Computed values

The (101) surface of BaFe2Se4 (I4/m) (4.3 Å film) was studied in DFT (r2SCAN) (remark: not the ground state; doubtful), where its density of states within about 0.2 eV of the Fermi level equals 0.799 states/eV per atom.